Computed values

## rhombohedral yttrium oxychloride, orbitals: Cl O Y
r2SCAN+D4 results
Y d character at the conduction band minimum of the free-standing monolayer: 84 %